Relaxed structures from a DFT study of Sc on Ga's site next to interstitial N in GaN (P63mc)

They can include metastable forms and reference structures, such as a clean host or a free molecule. Learned potentials proposed many of the starting structures, and made any amorphous part.

A periodic cell (Ga149N151Sc, charge +1, net moment 2 μB), relaxed in HSE06:
301
Lattice="15.9242 0 0 -7.9621 13.7908 0 0 0 15.534" pbc="T T T"
N 0.512 1.543 1.569
N 3.292 1.83 1.945
N 6.402 1.847 1.946
N 9.522 1.851 1.948
N 7.95 4.606 1.949
N -3.212 7.376 1.948
N 9.54 7.36 1.949
N -4.769 10.08 1.946
N -1.588 10.106 1.95
N 1.596 10.11 1.95
N -6.309 12.782 1.945
N 0.008 12.87 1.95
N 12.628 1.857 1.953
N 1.583 4.599 1.96
N 4.767 4.596 1.952
N 11.122 4.611 1.952
N -1.664 4.684 1.953
N -0.002 7.357 1.954
N 3.19 7.358 1.951
N 6.365 7.357 1.95
N 4.777 10.106 1.951
N 7.957 10.122 1.952
N -3.164 12.859 1.95
N 3.182 12.871 1.954
N 6.363 12.878 1.96
N -0.481 2.116 2.066
Ga 1.899 0.742 2.649
Ga 4.862 0.905 2.593
Ga 7.964 0.915 2.593
Ga 11.069 0.916 2.597
Ga 3.187 3.667 2.595
Ga 6.367 3.682 2.586
Ga 9.535 3.686 2.588
Ga 12.7 3.699 2.597
Ga 4.779 6.435 2.588
Ga 7.954 6.44 2.588
Ga 11.129 6.447 2.588
Ga -1.629 6.504 2.597
Ga 1.605 6.463 2.592
Ga -3.18 9.194 2.593
Ga 0.006 9.198 2.587
Ga 3.185 9.193 2.59
Ga 6.37 9.192 2.588
Ga 9.549 9.193 2.586
Ga -4.723 11.885 2.593
Ga -1.573 11.94 2.586
Ga 1.592 11.944 2.587
Ga 4.759 11.927 2.592
Ga 7.971 11.954 2.595
Ga 14.061 0.84 2.677
Ga -0.067 3.951 2.677
N 1.602 0.913 4.532
N 4.784 0.915 4.545
N 7.96 0.916 4.544
N 11.134 0.919 4.55
N 3.178 3.674 4.546
N 6.366 3.677 4.539
N 9.547 3.679 4.541
N -1.599 6.446 4.55
N 1.592 6.437 4.544
N 4.775 6.436 4.54
N 7.958 6.438 4.54
N 11.142 6.441 4.541
N -3.183 9.196 4.544
N 0.002 9.194 4.54
N 3.184 9.194 4.541
N 6.368 9.195 4.54
N 9.553 9.197 4.539
N -4.77 11.948 4.545
N -1.587 11.948 4.539
N 1.593 11.95 4.54
N 4.775 11.951 4.544
N 7.961 11.959 4.546
N 14.3 0.912 4.575
N -0.01 3.708 4.575
N 12.732 3.681 4.55
Ga -0.008 1.843 5.154
Ga 3.201 1.844 5.196
Ga 6.375 1.841 5.183
Ga 9.543 1.843 5.186
Ga 12.708 1.852 5.212
Ga -1.62 4.617 5.212
Ga 1.604 4.61 5.203
Ga 4.78 4.6 5.176
Ga 7.956 4.601 5.177
Ga 11.132 4.605 5.18
Ga -3.195 7.362 5.185
Ga -0.001 7.361 5.182
Ga 3.187 7.358 5.18
Ga 6.367 7.356 5.177
Ga 9.548 7.357 5.177
Ga -4.777 10.106 5.183
Ga -1.589 10.112 5.179
Ga 1.592 10.113 5.179
Ga 4.775 10.109 5.18
Ga 7.961 10.109 5.176
Ga -6.366 12.854 5.196
Ga -3.174 12.865 5.18
Ga 0.002 12.869 5.179
Ga 3.179 12.869 5.182
Ga 6.364 12.854 5.203
N 0 1.838 7.113
N 3.183 1.836 7.139
N 6.371 1.841 7.13
N 9.552 1.841 7.133
N 1.59 4.597 7.146
N 4.777 4.598 7.126
N 7.959 4.599 7.129
N 11.141 4.6 7.13
N -3.189 7.355 7.133
N -0.001 7.356 7.131
N 3.184 7.355 7.13
N 6.367 7.356 7.129
N 9.551 7.356 7.129
N -4.779 10.111 7.13
N -1.591 10.112 7.13
N 1.593 10.112 7.13
N 4.777 10.113 7.13
N 7.961 10.112 7.126
N -6.369 12.874 7.139
N -3.181 12.868 7.127
N 0.001 12.87 7.13
N 3.183 12.871 7.131
N 6.368 12.873 7.146
N 12.735 1.841 7.152
N -1.597 4.598 7.152
Ga 1.586 0.922 7.776
Ga 4.785 0.914 7.762
Ga 7.961 0.917 7.767
Ga 11.137 0.915 7.771
Ga 14.335 0.923 7.777
Ga -0.002 3.672 7.777
Ga 3.191 3.681 7.766
Ga 6.369 3.679 7.766
Ga 9.549 3.68 7.768
Ga 12.727 3.684 7.775
Ga -1.594 6.445 7.771
Ga 1.592 6.443 7.769
Ga 4.777 6.436 7.766
Ga 7.959 6.437 7.766
Ga 11.141 6.438 7.768
Ga -3.184 9.195 7.767
Ga 0.001 9.195 7.768
Ga 3.184 9.194 7.766
Ga 6.369 9.193 7.766
Ga 9.552 9.192 7.766
Ga -4.769 11.947 7.762
Ga -1.588 11.949 7.766
Ga 1.591 11.95 7.768
Ga 4.77 11.948 7.769
Ga 7.961 11.944 7.766
N 1.586 0.923 9.74
N 4.786 0.914 9.709
N 7.963 0.917 9.716
N 11.142 0.916 9.718
N 14.34 0.925 9.743
N -0.001 3.667 9.743
N 3.191 3.682 9.711
N 6.369 3.678 9.716
N 9.552 3.679 9.718
N 12.731 3.682 9.72
N -1.592 6.441 9.718
N 1.592 6.44 9.717
N 4.777 6.436 9.717
N 7.96 6.436 9.717
N 11.144 6.437 9.718
N -3.183 9.193 9.716
N 0.002 9.193 9.718
N 3.185 9.193 9.717
N 6.369 9.193 9.717
N 9.553 9.193 9.716
N -4.769 11.946 9.709
N -1.589 11.949 9.716
N 4.773 11.949 9.717
N 7.961 11.944 9.711
N 1.593 11.95 9.718
Ga 3.204 1.845 10.33
Ga 6.375 1.839 10.349
Ga 12.725 1.844 10.342
Ga -1.605 4.605 10.342
Ga 1.603 4.604 10.341
Ga -4.776 10.108 10.349
Ga -6.366 12.851 10.33
Ga -3.179 12.868 10.349
Ga 6.368 12.857 10.341
Ga 0.001 1.838 10.403
Ga 9.55 1.84 10.352
Ga 4.782 4.6 10.355
Ga 7.96 4.599 10.354
Ga 11.139 4.601 10.358
Ga -3.189 7.357 10.352
Ga 0.001 7.358 10.356
Ga 3.187 7.357 10.353
Ga 6.369 7.355 10.353
Ga 9.552 7.355 10.354
Ga -1.591 10.112 10.352
Ga 1.593 10.112 10.354
Ga 4.777 10.109 10.353
Ga 7.961 10.107 10.355
Ga 0.002 12.87 10.353
Ga 3.182 12.869 10.356
N 6.382 1.842 12.299
N 9.549 1.843 12.302
N 12.712 1.849 12.29
N 3.226 1.85 12.272
N -1.615 4.614 12.29
N 1.613 4.613 12.29
N 4.78 4.599 12.308
N 7.96 4.599 12.306
N 11.141 4.6 12.31
N -3.192 7.357 12.302
N 0.001 7.354 12.308
N 3.19 7.358 12.305
N 6.369 7.355 12.306
N 9.551 7.355 12.306
N -4.775 10.1 12.299
N -1.59 10.11 12.304
N 1.594 10.112 12.306
N 4.777 10.106 12.305
N 7.962 10.109 12.308
N -6.359 12.829 12.272
N 6.366 12.844 12.29
N -3.179 12.867 12.301
N 0.003 12.87 12.304
N 3.186 12.87 12.308
N 0.007 1.834 12.44
Ga 1.696 0.859 12.866
Ga 4.805 0.914 12.935
Ga 7.965 0.917 12.937
Ga 11.126 0.917 12.941
Ga 14.249 0.873 12.9
Ga 3.193 3.678 12.938
Ga 6.372 3.678 12.94
Ga 9.549 3.679 12.942
Ga 12.729 3.683 12.942
Ga -0.002 3.771 12.9
Ga 4.78 6.437 12.942
Ga 7.96 6.436 12.941
Ga 11.142 6.439 12.942
Ga -1.601 6.454 12.941
Ga 1.601 6.45 12.944
Ga -3.182 9.192 12.937
Ga 0.002 9.195 12.942
Ga 3.185 9.193 12.941
Ga 6.37 9.19 12.942
Ga 9.555 9.19 12.94
Ga -4.759 11.93 12.935
Ga -1.585 11.947 12.939
Ga 1.592 11.949 12.942
Ga 4.768 11.936 12.944
Ga 7.965 11.944 12.938
N 1.786 0.807 14.788
N 14.19 0.847 14.852
N 4.831 0.908 14.886
N 7.967 0.913 14.888
N 11.109 0.915 14.891
N 3.179 3.669 14.9
N 6.369 3.678 14.895
N 9.547 3.68 14.896
N 12.733 3.68 14.901
N -0.008 3.836 14.852
N 4.778 6.434 14.897
N 7.959 6.437 14.893
N 11.14 6.44 14.896
N -1.608 6.47 14.891
N 1.606 6.46 14.898
N -3.177 9.192 14.888
N 0.004 9.195 14.895
N 3.185 9.193 14.894
N 6.371 9.193 14.897
N 9.553 9.193 14.895
N -4.74 11.91 14.886
N -1.578 11.943 14.892
N 1.593 11.947 14.895
N 4.762 11.927 14.898
N 7.966 11.96 14.9
Sc 0.039 1.816 15.048
Ga 3.249 1.818 15.516
Ga 6.395 1.84 15.527
Ga 9.536 1.843 15.529
Ga 12.683 1.837 15.529
Ga -1.62 4.645 15.529
Ga 1.603 4.631 15.53
Ga 4.778 4.596 15.531
Ga 7.957 4.603 15.53
Ga 11.133 4.604 15.531
Ga -3.198 7.368 15.528
Ga -0.001 7.361 15.528
Ga 3.194 7.364 15.53
Ga 6.37 7.354 15.531
Ga 9.547 7.356 15.53
Ga -4.766 10.09 15.527
Ga -1.588 10.109 15.528
Ga 1.594 10.111 15.529
Ga 4.773 10.099 15.53
Ga 7.963 10.112 15.531
Ga -6.32 12.826 15.516
Ga 6.345 12.844 15.53
Ga -3.166 12.86 15.523
Ga 0.006 12.869 15.528
Ga 3.178 12.868 15.528

A periodic cell (Ga149N151Sc, net moment 1 μB), relaxed in HSE06:
301
Lattice="15.9242 0 0 -7.9621 13.7908 0 0 0 15.534" pbc="T T T"
Ga 3.209 1.809 0.001
Ga 12.699 1.832 -0.001
Ga 4.771 4.592 -0.001
Ga 3.193 7.364 -0.002
Ga 4.774 10.103 -0.001
Ga 7.962 10.118 -0.001
N 0.671 1.676 1.653
N -0.566 2.135 1.84
N 6.414 1.845 1.949
N 9.526 1.85 1.949
N 11.115 4.615 1.949
N -1.679 4.701 1.947
N -3.214 7.381 1.949
N -4.769 10.086 1.949
N 3.327 1.817 1.961
N 12.616 1.857 1.953
N 1.57 4.593 1.959
N 4.765 4.596 1.954
N 7.948 4.606 1.951
N -0.002 7.359 1.952
N 3.186 7.356 1.953
N 6.363 7.359 1.952
N 9.539 7.363 1.951
N -1.585 10.105 1.951
N 1.598 10.11 1.95
N 4.778 10.112 1.953
N 7.957 10.125 1.955
N -6.307 12.796 1.957
N -3.157 12.854 1.955
N 0.011 12.868 1.952
N 3.183 12.87 1.953
N 6.37 12.893 1.959
Ga 4.873 0.901 2.598
Ga 7.971 0.914 2.593
Ga 11.08 0.916 2.596
Ga 14.132 0.904 2.644
Ga 3.178 3.652 2.585
Ga 6.364 3.679 2.586
Ga 9.535 3.684 2.586
Ga 12.7 3.697 2.582
Ga -0.098 3.865 2.625
Ga 1.596 6.446 2.587
Ga 4.775 6.433 2.586
Ga 7.954 6.44 2.587
Ga 11.13 6.448 2.586
Ga -1.627 6.502 2.595
Ga -3.182 9.197 2.593
Ga 0.008 9.195 2.586
Ga 3.187 9.193 2.589
Ga 6.371 9.196 2.587
Ga 9.549 9.197 2.586
Ga -4.728 11.897 2.594
Ga -1.57 11.938 2.588
Ga 1.597 11.944 2.587
Ga 4.773 11.945 2.588
Ga 7.975 11.967 2.592
Ga 1.885 0.768 2.696
N 7.966 0.914 4.547
N -0.008 3.688 4.545
N 3.182 3.668 4.544
N 6.368 3.675 4.541
N 9.548 3.678 4.541
N 12.732 3.68 4.541
N -1.597 6.445 4.549
N 1.592 6.434 4.541
N 4.776 6.434 4.54
N 7.959 6.437 4.541
N 11.143 6.44 4.541
N -3.18 9.194 4.545
N 0.004 9.192 4.54
N 3.186 9.192 4.542
N 6.37 9.193 4.541
N 9.555 9.195 4.541
N -4.763 11.942 4.55
N -1.582 11.945 4.542
N 1.596 11.947 4.541
N 4.778 11.95 4.542
N 7.966 11.955 4.548
N 1.624 0.898 4.588
N 4.797 0.909 4.554
N 11.136 0.916 4.55
N 14.313 0.911 4.565
Ga 0.001 1.835 5.152
Ga 3.215 1.841 5.206
Ga 6.382 1.839 5.186
Ga 9.549 1.841 5.185
Ga 12.72 1.846 5.195
Ga -1.61 4.606 5.19
Ga 1.597 4.597 5.181
Ga 4.777 4.596 5.172
Ga 7.958 4.599 5.177
Ga 11.137 4.602 5.175
Ga -3.192 7.358 5.184
Ga 0.001 7.357 5.179
Ga 3.186 7.354 5.177
Ga 6.367 7.355 5.177
Ga 9.55 7.356 5.177
Ga -4.774 10.104 5.184
Ga -1.587 10.109 5.18
Ga 1.595 10.111 5.179
Ga 4.777 10.11 5.177
Ga 7.962 10.11 5.175
Ga -6.359 12.844 5.207
Ga -3.17 12.862 5.184
Ga 0.006 12.867 5.181
Ga 3.184 12.868 5.18
Ga 6.369 12.86 5.191
N 0.003 1.837 7.112
N 3.193 1.837 7.147
N 6.375 1.84 7.135
N 9.554 1.841 7.134
N 12.737 1.84 7.14
N -1.594 4.597 7.135
N 1.591 4.594 7.131
N 4.779 4.597 7.125
N 7.96 4.598 7.13
N 11.142 4.599 7.127
N -3.188 7.354 7.133
N 0.001 7.355 7.129
N 3.186 7.354 7.128
N 6.368 7.355 7.129
N 9.552 7.355 7.13
N -4.777 10.108 7.133
N -1.59 10.11 7.132
N 1.594 10.111 7.13
N 4.778 10.111 7.129
N 7.962 10.109 7.127
N -6.366 12.864 7.149
N -3.178 12.866 7.134
N 0.003 12.869 7.133
N 3.185 12.869 7.13
N 6.37 12.869 7.138
Ga 1.591 0.919 7.768
Ga 4.788 0.913 7.77
Ga 7.965 0.917 7.77
Ga 11.143 0.916 7.767
Ga 14.336 0.921 7.766
Ga 0 3.672 7.766
Ga 3.19 3.681 7.765
Ga 6.37 3.679 7.768
Ga 9.551 3.68 7.767
Ga 12.732 3.681 7.765
Ga -1.593 6.44 7.765
Ga 1.593 6.437 7.763
Ga 4.778 6.434 7.765
Ga 7.96 6.436 7.766
Ga 11.143 6.436 7.767
Ga -3.183 9.192 7.769
Ga 0.003 9.193 7.768
Ga 3.186 9.192 7.766
Ga 6.369 9.192 7.766
Ga 9.553 9.192 7.768
Ga -4.768 11.945 7.771
Ga -1.587 11.948 7.77
Ga 1.594 11.949 7.769
Ga 4.775 11.949 7.767
Ga 7.961 11.943 7.768
N 1.589 0.921 9.725
N 4.785 0.914 9.715
N 7.963 0.917 9.719
N 11.142 0.916 9.715
N 14.335 0.921 9.724
N -0.001 3.674 9.723
N 3.19 3.681 9.709
N 6.369 3.678 9.719
N 9.552 3.679 9.718
N 12.732 3.681 9.71
N -1.593 6.441 9.712
N 1.593 6.44 9.712
N 4.777 6.435 9.717
N 7.96 6.436 9.718
N 11.144 6.436 9.718
N -3.183 9.194 9.718
N 0.002 9.193 9.719
N 3.186 9.193 9.717
N 6.37 9.192 9.718
N 9.554 9.193 9.719
N -4.769 11.947 9.715
N -1.589 11.949 9.72
N 1.594 11.95 9.719
N 4.774 11.949 9.715
N 7.961 11.944 9.711
Ga 3.196 1.842 10.337
Ga 12.731 1.843 10.341
Ga -1.602 4.603 10.338
Ga 1.601 4.602 10.339
Ga -6.368 12.858 10.337
Ga 6.369 12.862 10.342
Ga -0.001 1.839 10.379
Ga 6.373 1.839 10.355
Ga 9.553 1.84 10.354
Ga 4.778 4.598 10.358
Ga 7.96 4.598 10.356
Ga 11.142 4.599 10.356
Ga -3.187 7.356 10.352
Ga 0.001 7.355 10.354
Ga 3.186 7.355 10.353
Ga 6.368 7.355 10.355
Ga 9.552 7.355 10.356
Ga -4.776 10.11 10.355
Ga -1.59 10.112 10.355
Ga 1.594 10.112 10.355
Ga 4.777 10.111 10.355
Ga 7.961 10.11 10.358
Ga -3.181 12.868 10.356
Ga 0.002 12.87 10.356
Ga 3.185 12.87 10.356
N 3.211 1.848 12.276
N 6.376 1.841 12.304
N 9.549 1.842 12.303
N 12.717 1.848 12.284
N -1.615 4.614 12.281
N 1.612 4.611 12.283
N 4.777 4.597 12.31
N 7.959 4.599 12.307
N 11.14 4.6 12.308
N -3.192 7.359 12.301
N 0.001 7.355 12.306
N 3.188 7.358 12.305
N 6.368 7.355 12.308
N 9.551 7.356 12.307
N -4.777 10.107 12.304
N -1.591 10.112 12.306
N 1.594 10.112 12.307
N 4.777 10.109 12.306
N 7.961 10.111 12.31
N -6.365 12.842 12.275
N 6.368 12.85 12.286
N -3.181 12.869 12.306
N 0.002 12.87 12.306
N 3.186 12.871 12.307
N -0.002 1.842 12.363
Ga 1.648 0.885 12.893
Ga 4.787 0.918 12.943
Ga 7.963 0.918 12.941
Ga 11.136 0.92 12.942
Ga 14.28 0.891 12.907
Ga -0.003 3.743 12.897
Ga 3.185 3.673 12.944
Ga 6.369 3.677 12.944
Ga 9.55 3.679 12.943
Ga 12.734 3.68 12.939
Ga -1.6 6.447 12.94
Ga 1.598 6.443 12.944
Ga 4.777 6.435 12.945
Ga 7.96 6.436 12.943
Ga 11.143 6.439 12.942
Ga -3.184 9.195 12.94
Ga 0.001 9.194 12.943
Ga 3.186 9.193 12.943
Ga 6.369 9.193 12.945
Ga 9.554 9.194 12.944
Ga -4.771 11.943 12.942
Ga 4.775 11.945 12.944
Ga -1.589 11.95 12.944
Ga 1.593 11.951 12.944
Ga 7.965 11.952 12.942
N 1.739 0.829 14.792
N 14.184 0.838 14.83
N -0.009 3.87 14.818
N 4.816 0.912 14.891
N 7.963 0.914 14.89
N 11.108 0.917 14.89
N 3.177 3.668 14.904
N 6.367 3.678 14.898
N 9.545 3.681 14.896
N 12.732 3.681 14.896
N 4.778 6.433 14.898
N 7.958 6.437 14.895
N 11.139 6.441 14.895
N -1.614 6.478 14.888
N 1.607 6.466 14.897
N -3.182 9.199 14.89
N 0.003 9.198 14.895
N 3.186 9.194 14.895
N 6.371 9.193 14.899
N 9.552 9.194 14.898
N -4.751 11.922 14.892
N -1.582 11.946 14.895
N 1.592 11.948 14.895
N 4.761 11.926 14.898
N 7.965 11.959 14.903
Sc -0.013 1.879 15.307
Ga 6.384 1.838 15.529
Ga 9.538 1.842 15.53
Ga -1.617 4.646 15.526
Ga 1.597 4.63 15.528
Ga 7.955 4.601 15.532
Ga 11.136 4.602 15.529
Ga -3.199 7.372 15.53
Ga -0.003 7.361 15.526
Ga 6.368 7.354 15.532
Ga 9.546 7.357 15.532
Ga -4.771 10.102 15.529
Ga -1.59 10.111 15.529
Ga 1.595 10.113 15.529
Ga -6.332 12.859 15.524
Ga -3.173 12.866 15.527
Ga 0.004 12.87 15.53
Ga 3.181 12.872 15.527
Ga 6.345 12.855 15.526

A periodic cell (Ga149N151Sc, charge -1), relaxed in HSE06:
301
Lattice="15.9242 0 0 -7.9621 13.7908 0 0 0 15.534" pbc="T T T"
Ga 0.007 1.84 -0.001
Ga 3.184 1.838 -0.001
Ga 6.363 1.838 0.005
Ga 9.537 1.832 0.024
Ga 4.768 4.601 0.007
Ga 7.943 4.603 0.024
Ga -3.184 7.36 0.008
Ga 3.18 7.359 -0.001
Ga 6.362 7.361 0.005
Ga 9.541 7.365 0.023
Ga -4.779 10.114 0.004
Ga -1.596 10.113 0
Ga 1.588 10.113 0
Ga 4.773 10.119 -0.001
Ga 7.957 10.118 0.007
Ga -6.37 12.872 -0.001
Ga -3.187 12.87 0.001
Ga -0.005 12.87 0.001
Ga 3.18 12.87 0.008
Ga 6.368 12.871 0.007
N 0.008 1.838 1.949
N 12.737 1.843 1.921
N -1.594 4.597 1.93
N 1.597 4.602 1.943
N 11.144 4.598 1.938
N 0.001 7.358 1.945
N 3.187 1.838 1.952
N 6.366 1.839 1.958
N 9.544 1.837 1.971
N 4.775 4.601 1.958
N 7.951 4.604 1.972
N -3.185 7.359 1.958
N 3.184 7.359 1.952
N 6.365 7.36 1.957
N 9.547 7.359 1.971
N -4.778 10.113 1.958
N -1.595 10.113 1.954
N 1.59 10.113 1.953
N 4.775 10.113 1.952
N 7.961 10.114 1.959
N -6.368 12.87 1.952
N -3.185 12.87 1.955
N -0.004 12.87 1.954
N 3.182 12.866 1.958
N 6.369 12.865 1.957
Ga 1.595 0.919 2.586
Ga 4.776 0.918 2.591
Ga 7.957 0.917 2.596
Ga 11.152 0.923 2.571
Ga 14.327 0.925 2.563
Ga 0 3.68 2.562
Ga 3.183 3.678 2.584
Ga 6.365 3.677 2.595
Ga 9.556 3.684 2.582
Ga 12.736 3.676 2.566
Ga -1.592 6.433 2.57
Ga 1.592 6.438 2.581
Ga 4.774 6.439 2.59
Ga 7.955 6.441 2.6
Ga 11.146 6.429 2.582
Ga -3.185 9.193 2.594
Ga -0.002 9.193 2.586
Ga 3.183 9.196 2.588
Ga 6.367 9.197 2.591
Ga 9.553 9.196 2.597
Ga -4.777 11.951 2.591
Ga -1.594 11.95 2.591
Ga 1.589 11.952 2.589
Ga 4.776 11.951 2.588
Ga 7.963 11.954 2.589
N 1.602 0.915 4.536
N 4.78 0.917 4.542
N 7.958 0.917 4.545
N 11.143 0.917 4.526
N 14.34 0.916 4.519
N 0.02 3.675 4.509
N 3.193 3.676 4.534
N 6.37 3.676 4.545
N 9.555 3.683 4.538
N 12.746 3.675 4.531
N -1.588 6.445 4.52
N 1.597 6.44 4.532
N 4.778 6.439 4.542
N 7.959 6.44 4.549
N 11.148 6.432 4.541
N -3.184 9.191 4.546
N 0 9.195 4.539
N 3.186 9.197 4.54
N 6.369 9.196 4.543
N 9.557 9.193 4.548
N -4.774 11.949 4.543
N -1.592 11.95 4.544
N 7.969 11.949 4.539
N 1.587 11.95 4.539
N 4.778 11.95 4.536
Ga -1.566 4.602 5.131
Ga 0.007 1.841 5.157
Ga 3.188 1.839 5.175
Ga 6.37 1.838 5.182
Ga 9.553 1.843 5.166
Ga 12.744 1.823 5.156
Ga 1.602 4.599 5.164
Ga 4.78 4.6 5.175
Ga 7.963 4.599 5.177
Ga 11.152 4.592 5.175
Ga -3.183 7.348 5.174
Ga 0.003 7.355 5.17
Ga 3.186 7.358 5.176
Ga 6.369 7.359 5.183
Ga 9.557 7.352 5.18
Ga -4.774 10.111 5.182
Ga -1.592 10.111 5.18
Ga 1.592 10.114 5.176
Ga 4.778 10.117 5.18
Ga 7.963 10.113 5.179
Ga -6.366 12.87 5.178
Ga -3.184 12.87 5.18
Ga -0.001 12.871 5.182
Ga 3.184 12.869 5.165
Ga 6.373 12.871 5.166
N 0.022 1.842 7.103
N 3.195 1.84 7.125
N 6.369 1.84 7.131
N 9.541 1.848 7.115
N 12.743 1.804 7.101
N -1.527 4.614 7.058
N 1.623 4.607 7.11
N 4.785 4.605 7.124
N 7.958 4.605 7.125
N 11.158 4.585 7.141
N -3.184 7.344 7.13
N 0.011 7.36 7.121
N 3.191 7.363 7.128
N 6.369 7.361 7.134
N 9.555 7.351 7.132
N -4.772 10.107 7.134
N -1.593 10.109 7.132
N 1.593 10.112 7.126
N 4.779 10.116 7.131
N 7.965 10.108 7.128
N -6.363 12.867 7.129
N -3.182 12.869 7.131
N -0.001 12.872 7.133
N 3.181 12.856 7.111
N 6.378 12.857 7.11
Ga 11.124 0.907 7.739
Ga 0.037 3.677 7.748
Ga 12.804 3.678 7.66
Ga 1.603 0.918 7.765
Ga 4.781 0.917 7.769
Ga 7.962 0.923 7.775
Ga 14.365 0.909 7.756
Ga 3.2 3.679 7.761
Ga 6.369 3.68 7.764
Ga 9.546 3.681 7.774
Ga -1.579 6.429 7.751
Ga 1.601 6.438 7.761
Ga 4.779 6.44 7.767
Ga 7.959 6.439 7.771
Ga 11.146 6.426 7.776
Ga -3.183 9.182 7.773
Ga 0.003 9.193 7.763
Ga 3.186 9.2 7.766
Ga 6.37 9.199 7.769
Ga 9.556 9.191 7.765
Ga -4.773 11.947 7.769
Ga -1.591 11.949 7.77
Ga 1.591 11.949 7.765
Ga 7.967 11.949 7.764
Ga 4.781 11.96 7.762
N 13.262 3.602 9.478
N 11.02 0.85 9.663
N 14.497 0.819 9.668
N 1.648 0.903 9.714
N 4.786 0.908 9.719
N 7.937 0.919 9.725
N 0.165 3.667 9.691
N 3.23 3.672 9.711
N 6.33 3.673 9.714
N 9.419 3.693 9.712
N 1.609 6.447 9.717
N 4.775 6.444 9.721
N -1.564 6.476 9.703
N 7.94 6.452 9.728
N 11.099 6.487 9.722
N -3.185 9.178 9.726
N 0.003 9.202 9.715
N 3.186 9.203 9.719
N 6.365 9.204 9.722
N 9.55 9.211 9.716
N -4.765 11.94 9.721
N -1.595 11.944 9.721
N 1.571 11.928 9.715
N 7.992 11.919 9.714
N 4.778 11.961 9.719
Ga 0.051 1.831 10.334
Ga -1.377 4.653 10.326
Ga 3.152 12.851 10.349
Ga 3.208 1.838 10.354
Ga 6.361 1.839 10.359
Sc 12.745 1.776 10.364
Ga 9.534 1.857 10.36
Ga 1.673 4.606 10.36
Ga 4.776 4.607 10.362
Ga 7.875 4.61 10.369
Ga -3.19 7.328 10.365
Ga 0.017 7.378 10.355
Ga 3.19 7.37 10.356
Ga 6.355 7.372 10.362
Ga 9.52 7.4 10.367
Ga -4.773 10.106 10.358
Ga -1.596 10.106 10.354
Ga 1.587 10.11 10.358
Ga 4.775 10.126 10.356
Ga 7.963 10.11 10.361
Ga 6.413 12.841 10.352
Ga -6.357 12.864 10.351
Ga -3.182 12.866 10.356
Ga -0.005 12.873 10.353
N 12.291 3.689 10.529
Ga 10.837 4.745 10.5
N 0.01 1.834 12.301
N 3.191 1.841 12.31
N 6.36 1.842 12.315
N 9.539 1.847 12.323
N -1.531 4.618 12.272
N 1.611 4.603 12.312
N 4.763 4.606 12.315
N 7.903 4.607 12.323
N -3.199 7.347 12.318
N 0.002 7.364 12.308
N 3.182 7.364 12.31
N 6.355 7.366 12.315
N 9.522 7.39 12.32
N -4.78 10.112 12.313
N -1.596 10.111 12.309
N 1.586 10.111 12.311
N 4.771 10.119 12.31
N 7.954 10.117 12.314
N -6.366 12.868 12.308
N -3.186 12.869 12.311
N -0.007 12.869 12.31
N 3.168 12.86 12.308
N 6.38 12.853 12.311
N 12.746 1.752 12.465
N 10.965 4.687 12.453
Ga 12.678 3.697 12.66
Ga 1.596 0.919 12.938
Ga 4.775 0.916 12.948
Ga 7.954 0.918 12.947
Ga 0.007 3.673 12.94
Ga -1.594 6.428 12.939
Ga 1.59 6.438 12.942
Ga 4.769 6.442 12.949
Ga -3.187 9.189 12.945
Ga -0.004 9.194 12.947
Ga 3.181 9.2 12.945
Ga 6.362 9.203 12.949
Ga -1.595 11.949 12.944
Ga 1.585 11.948 12.947
Ga -4.777 11.95 12.945
Ga 4.773 11.962 12.941
Ga 7.965 11.951 12.949
Ga 11.127 0.908 12.983
Ga 14.352 0.901 12.981
Ga 3.184 3.677 12.952
Ga 6.339 3.678 12.96
Ga 9.474 3.673 13.011
Ga 7.946 6.444 12.955
Ga 11.108 6.486 13.006
Ga 9.542 9.212 12.958
N 12.725 3.699 14.817
N 1.598 0.917 14.894
N 4.774 0.916 14.901
N 7.948 0.915 14.903
N 11.119 0.911 14.932
N 14.351 0.91 14.929
N 0.001 3.677 14.894
N 3.182 3.677 14.903
N 6.355 3.678 14.912
N -1.596 6.442 14.893
N 1.591 6.44 14.895
N 4.772 6.439 14.903
N 7.953 6.441 14.911
N 11.135 6.467 14.945
N -3.187 9.198 14.899
N -0.004 9.195 14.9
N 3.181 9.197 14.899
N 6.365 9.199 14.903
N 9.548 9.202 14.91
N -1.596 11.95 14.899
N 1.586 11.949 14.901
N -4.778 11.951 14.9
N 4.773 11.956 14.898
N 7.963 11.952 14.903
N 9.517 3.668 14.951
Ga 12.734 1.873 15.466
Ga -1.625 4.584 15.489
Ga 1.585 4.599 15.526
Ga 11.154 4.591 15.494
Ga -0.005 7.352 15.527
